At the MACE-MPA-0+D3(BJ) (machine-learned potential) level, rubidium tin trichloride [P2_1/m] shows an average volume per atom of 32.6 Å3/atom.
According to HSE06+D3(BJ), Bi replacing In (site 1 of 2) in In3Te4 (indium telluride) [R-3m] (1 in every 12 substituted) (remark: doubtful: it includes the strain energy of another functional's geometry) has an energy of substitution of 0.67 eV.
At the r²SCAN+rVV10 level, the (100) surface plane of CoNiSi2 (cobalt nickel silicide) [P2_1] (13.2 Å thick film) shows an average DOS within approximately ±0.2 eV of the Fermi level of 0.307 states/eV per atom.
According to DFT-HSE06, the (100) surface plane of Ta2Ru5As (tantalum ruthenium arsenide) [Pbam] (10.8 Å thick film) has an E_vac − E_F of 4.23 eV.
According to DFT-r2SCAN, BaSrSn2F12 (barium strontium tin fluoride) [R-3m] has a formation energy per atom of -3.34 eV per atom.
According to r²SCAN+rVV10, Pb substituting for Sr (12-fold site) in Ruddlesden–Popper Sr3Ti2O7 [I4/mmm] (1 in 12) (remark: doubtful: it includes the strain energy of another functional's geometry) has an energy of substitution of 4.70 eV.
According to DFT (LDA), the (100) surface plane of Sr-Pd-Zn-Al compound SrPd2ZnAl [I-4m2] (8.3 Å thick film) has an average DOS within approximately ±0.2 eV of the Fermi level of 0.492 states/eV per atom.
At the DFT-HSE06 level, a neutral Ni vacancy (site 1 of 2) in PtNi6Ge (platinum nickel germanide) [P-6m2] (24-atom supercell) shows an average DOS within approximately ±0.4 eV of the Fermi level of 0.312 states/eV per atom, a spin polarisation of the electronic states near the Fermi level of -16.84 %, a net magnetic moment of the simulation cell (spin only) of 13.68 μB and a maximum local spin moment of 0.899 μB.
According to DFT-r2SCAN, the Pd-Zn-In compound Pd2ZnIn2 [P4/mbm] has a unit-cell edge length a of 6.923 Å, a cell length c of 3.755 Å, a crystallographic density D_x of 9.372 g/cm3, a ⟨d_NN⟩ of 2.651 Å and a separation of the closest pair of atoms of 2.634 Å.
According to DFT-PBEsol, the (001) surface of CaNiGa4 [Pmma] (20.5 Å film) has an average DOS within approximately ±0.2 eV of the Fermi level of 0.291 states/eV per atom.
At the BEEF-vdW level, the (101) surface plane of Ba-Ag-Zn compound Ba5AgZn4 [P4/mmm] (11.8 Å thick film) shows an average DOS within approximately ±0.2 eV of the Fermi level of 0.929 states/eV per atom.
According to DFT-HSE06, the (101) surface plane of Cs2SnBr4I2 [I4/mmm] (12.8 Å thick film) has an electron affinity of 4.45 eV.
According to SOGGA11, a neutral Zr vacancy (next to 4 Ge and 2 Si) in Zr3GeSi [C2/m] (30-atom cell, chemical potentials of the pure elements) (remark: doubtful: it includes the strain energy of another functional's geometry) has a formation energy of 3.39 eV.
At the BLYP level, a (10-10) film of MgPdGa (about 8 Å thick (on the ordered crystal's own axes)) shows an average DOS within approximately ±0.2 eV of the Fermi level of 0.410 states/eV per atom.
At the SOGGA level, ZrAuGe2 (zirconium gold germanide) [P4/nmm] shows a calculated E_gap of 0.00 eV.
At the DFT-r2SCAN level, Cu substituting for Cd (site 4 of 4) in Cd2HgS3 [Cm] (1 in 12) (remark: doubtful: the moment doesn't fit the electron count, so bands are partly filled on this k-mesh) shows a net magnetic moment of the simulation cell (spin only) of 0.750 μB and a maximum local spin moment of 0.275 μB.
According to DFT-PBEsol, a (10-10) thin film of Mg-Eu compound Mg2Eu (ca. 11 Å thick, outermost europium exchanged for calcium) has a ⟨d_NN⟩ of 3.211 Å, a thickness t measured between outermost atomic centres of 8.998 Å and a nearest-neighbour separation between a substitutional atom and the host film of 3.490 Å.
According to DFT-r2SCAN, a neutral Ti vacancy (next to 4 Cu and 4 Ru) in Ti3RuCu2 [P4/mmm] (24-atom cell) has an average DOS within approximately ±0.4 eV of the Fermi level of 0.750 states/eV per atom, a spin polarisation of the electronic states near the Fermi level of 7.09 % and a maximum local spin moment of 1.031 μB.
At the r²SCAN+SOC level, the (110) surface plane of W-Ir-Ga compound WIr2Ga [P4/mmm] (4.0 Å thick film) shows an E_vac − E_F of 4.87 eV.
According to AM05, the (101) surface plane of V-W-Ru compound V5W4Ru [P4/mmm] (8.9 Å thick film) has an average DOS within approximately ±0.2 eV of the Fermi level of 0.998 states/eV per atom.
At the r²SCAN+D3(BJ) level, a neutral Na vacancy (site 2 of 2) in Na2BiInSe4 [P2/m] (32-atom cell, from the pure elements) shows a formation energy of 3.15 eV.
According to DFT-PBEsol, a neutral Co vacancy in Hf-V-Co compound HfVCo4 [F-43m] (24-atom supercell) (remark: doubtful) has a net magnetic moment of the simulation cell (spin only) of 0.001 μB, a maximum local spin moment of 0.000 μB and a spin polarisation of the electronic states near the Fermi level of -1.59 %.
According to PET-OMat-S+D3(BJ) (machine-learned potential), AuPS2 [Pm] has an isotropic shear modulus μ (Hill approximation) of 15.97 GPa, a VRH-averaged elastic modulus E of 40.56 GPa and a Poisson's ratio from the Hill-averaged bulk and shear moduli of 0.270.
At the SOGGA level, a neutral In vacancy (5-fold site) in Sr3In8Sn3 [C2/m] (28-atom cell) shows an average DOS within approximately ±0.4 eV of the Fermi level of 0.432 states/eV per atom.
At the vdW-DF2 level, S replacing P in Rb2Mg3GeP4 [C222] (1 in every 16 substituted) (remark: doubtful: it includes the strain energy of another functional's geometry) shows an energy of substitution of -1.73 eV.
At the DFT-r2SCAN level, the (110) surface plane of LaCoPdSb2 (lanthanum cobalt palladium antimonide) [P4/nmm] (4.5 Å thick film) shows a ⟨d_NN⟩ of 2.629 Å, a slab thickness between the outermost nuclei of 3.382 Å and a separation of the closest pair of atoms of 2.478 Å.
According to rev-vdW-DF2, the (100) surface plane of Y-Pd-Sn compound YPd2Sn2 [P4/nmm] (8.8 Å thick film) has an average DOS within approximately ±0.2 eV of the Fermi level of 0.574 states/eV per atom.
At the LAK level, a neutral Mg vacancy in ordered Ba0.5Sr0.5Mg2 [F-43m] (24-atom cell, chemical potentials of the pure elements) (remark: doubtful: it includes the strain energy of another functional's geometry) shows a formation energy of 0.97 eV.
According to DFT-HSE06, MnVB6 (manganese vanadium boride) [Cm] has a magnetic moment of 0.21 μB/atom.
At the r²SCAN+rVV10 level, P replacing S (5-fold site) in LaAuS2 (lanthanum gold sulfide) [Pbcm] (1 in every 16 substituted) shows a net magnetic moment of the simulation cell (spin only) of 1 μB and a maximum local spin moment of 0.245 μB.
According to DFT (LDA), the (110) surface plane of Sc-Ti-Co compound ScTiCo2 [P4/mmm] (8.4 Å thick film) (remark: doubtful: it includes the strain energy of another functional's geometry) has a surface energy per unit area of 1.96 J m-2.
According to r²SCAN+SOC, a neutral Zn vacancy (8-fold site) in Y-Zn-In compound Y4Zn3In [R-3m] (32-atom supercell) has an average DOS within approximately ±0.4 eV of the Fermi level of 0.767 states/eV per atom.